Formula, Space group, Functional, Result
MgCo(OH)2Cl2, "P3m1, No. 156", r²SCAN+U+rVV10, Cl 3p orbital occupancy per atom 5.7; occupied Cl 3p band centre relative to the VBM -2.28 eV
Y2ZnIn3, "Pmm2, No. 25", r2SCAN, In 5p orbital occupancy per atom 2.4; normalized first moment of the occupied In 5p projected density of states about E_F -2.80 eV
CaB12Cl12, C2/c, r²SCAN+rVV10, B 2p orbital occupancy per atom 2.3; Cl 3p orbital occupancy per atom 5.3; occupied Cl 3p band centre relative to the VBM -2.69 eV
K4B10O15(OH)4, "C2/c, No. 15", r2SCAN, K 3p orbital occupancy per atom 6.0; occupied K 3p band centre relative to the VBM -11.05 eV; H 1s orbital occupancy per atom 0.4; occupied H 1s band centre relative to the VBM -6.39 eV; B 2p orbital occupancy per atom 1.1; occupied B 2p band centre relative to the VBM -5.03 eV
leiteite zinc metaarsenite, -, r²SCAN+rVV10, O 2p orbital occupancy per atom 5.1; occupied O 2p band centre relative to the VBM -3.27 eV
Na3Ce2AcTe6, C2/m, r²SCAN+rVV10, Ce 5d orbital occupancy per atom 1.8; Ce 4f orbital occupancy per atom 1.2; occupied Ce 4f band centre relative to the VBM -0.15 eV; Ac 6d orbital occupancy per atom 1.9; Ac 5f orbital occupancy per atom 0.4; occupied Ac 5f band centre relative to the VBM -2.78 eV
K2CuBr2Cl2, "Fmmm, No. 69", r²SCAN+U+rVV10, Cl 3p orbital occupancy per atom 5.6; occupied Cl 3p band centre relative to the VBM -2.27 eV
Tm8CoIn3, "P6_3mc, No. 186", r2SCAN, Tm 5d orbital occupancy per atom 2.0; normalized first moment of the occupied Tm 5d projected density of states about E_F -1.59 eV; Co 3d orbital occupancy per atom 7.9; normalized first moment of the occupied Co 3d projected density of states about E_F -1.62 eV; In 5s orbital occupancy per atom 1.1; normalized first moment of the occupied In 5s projected density of states about E_F -5.94 eV
MgNb4VO12, "P1, No. 1", r²SCAN+U, Nb 4d orbital occupancy per atom 2.5; occupied Nb 4d band centre relative to the VBM -5.87 eV; V 3d orbital occupancy per atom 3.4; occupied V 3d band centre relative to the VBM -1.37 eV; O 2p orbital occupancy per atom 4.9; occupied O 2p band centre relative to the VBM -4.61 eV
LaY5S6, "C2/m, No. 12", r2SCAN, La 5d orbital occupancy per atom 2.3; La 4f orbital occupancy per atom 0.2; normalized first moment of the occupied La 4f projected density of states about E_F -2.58 eV; Y 4d orbital occupancy per atom 2.1; S 3p orbital occupancy per atom 4.6; normalized first moment of the occupied S 3p projected density of states about E_F -5.41 eV
KH2PO4 (potassium dihydrogen phosphate), "P2/c, No. 13", r2SCAN, K 3p orbital occupancy per atom 6.0; occupied K 3p band centre relative to the VBM -10.89 eV; H 1s orbital occupancy per atom 0.4; occupied H 1s band centre relative to the VBM -7.67 eV; P 3p orbital occupancy per atom 1.1; occupied P 3p band centre relative to the VBM -5.05 eV
CdZn7Se8, "F-43m, No. 216", r2SCAN, Cd 4d orbital occupancy per atom 10; occupied Cd 4d band centre relative to the VBM -7.92 eV; Zn 3d orbital occupancy per atom 10; occupied Zn 3d band centre relative to the VBM -6.40 eV; Se 4p orbital occupancy per atom 5.2; occupied Se 4p band centre relative to the VBM -2.42 eV
EuAmV2O8, "I-4m2, No. 119", r2SCAN, Am 5f orbital occupancy per atom 6.1; normalized first moment of the occupied Am 5f projected density of states about E_F -0.91 eV; V 3d orbital occupancy per atom 2.9; normalized first moment of the occupied V 3d projected density of states about E_F -4.63 eV; O 2p orbital occupancy per atom 4.7; normalized first moment of the occupied O 2p projected density of states about E_F -3.61 eV
SrNi2BiSb, "P2_1/m, No. 11", r2SCAN, Sb 5s orbital occupancy per atom 1.7; normalized first moment of the occupied Sb 5s projected density of states about E_F -9.93 eV; Sb 5p orbital occupancy per atom 4.1; normalized first moment of the occupied Sb 5p projected density of states about E_F -3.36 eV
Cs2Gd2SeS3, P3m1, r²SCAN+rVV10, Cs 5p orbital occupancy per atom 6.0; occupied Cs 5p band centre relative to the VBM -8.15 eV; Gd 5d orbital occupancy per atom 1.8; Gd 4f orbital occupancy per atom 7.1; occupied Gd 4f band centre relative to the VBM -4.07 eV; Se 4p orbital occupancy per atom 4.9
Ba4In2O7, Cmcm, r²SCAN+rVV10, Ba 5p orbital occupancy per atom 5.9; occupied Ba 5p band centre relative to the VBM -11.35 eV; In 5s orbital occupancy per atom 0.6; occupied In 5s band centre relative to the VBM -5.17 eV; In 5p orbital occupancy per atom 0.8; occupied In 5p band centre relative to the VBM -3.05 eV
Ni3Rh7, C2/m, r2SCAN, Ni 3d orbital occupancy per atom 8.7; normalized first moment of the occupied Ni 3d projected density of states about E_F -2.23 eV; Rh 4d orbital occupancy per atom 8.2; normalized first moment of the occupied Rh 4d projected density of states about E_F -3.07 eV
orthorhombic dimanganese boride, -, r2SCAN, Mn 3d orbital occupancy per atom 5.8; normalized first moment of the occupied Mn 3d projected density of states about E_F -2.80 eV; B 2p orbital occupancy per atom 2.7; normalized first moment of the occupied B 2p projected density of states about E_F -4.91 eV
C6H8CaO7, "C2/m, No. 12", r²SCAN+rVV10, H 1s orbital occupancy per atom 0.4; occupied H 1s band centre relative to the VBM -7.09 eV; C 2p orbital occupancy per atom 2.4; occupied C 2p band centre relative to the VBM -5.45 eV; O 2p orbital occupancy per atom 4.9; occupied O 2p band centre relative to the VBM -4.21 eV
Zr6MoAu, I4/mmm, r2SCAN, Zr 4d orbital occupancy per atom 3.1; normalized first moment of the occupied Zr 4d projected density of states about E_F -1.36 eV; Mo 4d orbital occupancy per atom 5.5; normalized first moment of the occupied Mo 4d projected density of states about E_F -1.37 eV; Au 5d orbital occupancy per atom 9.5; normalized first moment of the occupied Au 5d projected density of states about E_F -5.42 eV
Ce4UO10, "I4/m, No. 87", r²SCAN+U, U 5f orbital occupancy per atom 2.4; normalized first moment of the occupied U 5f projected density of states about E_F -2.88 eV; O 2p orbital occupancy per atom 4.7; normalized first moment of the occupied O 2p projected density of states about E_F -3.95 eV
MgNi4Al8, I4/mmm, r2SCAN, Ni 3d orbital occupancy per atom 8.9; normalized first moment of the occupied Ni 3d projected density of states about E_F -2.51 eV; Al 3p orbital occupancy per atom 2.4; normalized first moment of the occupied Al 3p projected density of states about E_F -4.22 eV
YScPdZn, F-43m, r2SCAN, Y 4d orbital occupancy per atom 2.4; normalized first moment of the occupied Y 4d projected density of states about E_F -2.11 eV; Sc 3d orbital occupancy per atom 1.8; normalized first moment of the occupied Sc 3d projected density of states about E_F -1.78 eV; Pd 4d orbital occupancy per atom 9.3; normalized first moment of the occupied Pd 4d projected density of states about E_F -3.42 eV
BaSr2LaSe4, "P2/m, No. 10", r²SCAN+rVV10, Ba 5p orbital occupancy per atom 6.0; normalized first moment of the occupied Ba 5p projected density of states about E_F -14.26 eV; La 5d orbital occupancy per atom 2.0; La 4f orbital occupancy per atom 0.2; normalized first moment of the occupied La 4f projected density of states about E_F -3.15 eV; Se 4p orbital occupancy per atom 5.2
Li2NiSiO4 (lithium nickel silicate), "Pc, No. 7", r²SCAN+U, Ni 3d orbital occupancy per atom 8.2; occupied Ni 3d band centre relative to the VBM -2.83 eV; Si 3p orbital occupancy per atom 0.9; occupied Si 3p band centre relative to the VBM -4.44 eV; O 2p orbital occupancy per atom 5.3; occupied O 2p band centre relative to the VBM -2.87 eV
Lu2CuO4, "I4/mmm, No. 139", r²SCAN+U, O 2p orbital occupancy per atom 5.0; occupied O 2p band centre relative to the VBM -2.61 eV
C14H8N2O6U, "P-1, No. 2", r²SCAN+rVV10, U 5f orbital occupancy per atom 2.6; occupied U 5f band centre relative to the VBM -2.71 eV; C 2p orbital occupancy per atom 2.6; occupied C 2p band centre relative to the VBM -5.02 eV; O 2p orbital occupancy per atom 4.5; occupied O 2p band centre relative to the VBM -3.86 eV
Tb(OH)2Cl, "P2_1/m, No. 11", r2SCAN, Cl 3p orbital occupancy per atom 5.5; occupied Cl 3p band centre relative to the VBM -1.39 eV
CsReO2F4, P-421m, r²SCAN+rVV10, F 2p orbital occupancy per atom 5.6; occupied F 2p band centre relative to the VBM -2.24 eV
Dy2Ni12As7, "P-6, No. 174", r2SCAN, Dy 5d orbital occupancy per atom 2.4; normalized first moment of the occupied Dy 5d projected density of states about E_F -3.36 eV; Ni 3d orbital occupancy per atom 8.9; normalized first moment of the occupied Ni 3d projected density of states about E_F -2.13 eV; As 4s orbital occupancy per atom 1.6; normalized first moment of the occupied As 4s projected density of states about E_F -12.64 eV
CaCu2(P2O7)2, "P-1, No. 2", r2SCAN, Cu 3d orbital occupancy per atom 9.0; occupied Cu 3d band centre relative to the VBM -2.57 eV; P 3p orbital occupancy per atom 1.1; occupied P 3p band centre relative to the VBM -5.34 eV; O 2p orbital occupancy per atom 5.0; occupied O 2p band centre relative to the VBM -3.02 eV
Ti3Sn, "Pm-3n, No. 223", r2SCAN, Ti 3d orbital occupancy per atom 2.9; normalized first moment of the occupied Ti 3d projected density of states about E_F -1.39 eV; Sn 5s orbital occupancy per atom 1.4; normalized first moment of the occupied Sn 5s projected density of states about E_F -8.34 eV; Sn 5p orbital occupancy per atom 3.4; normalized first moment of the occupied Sn 5p projected density of states about E_F -3.08 eV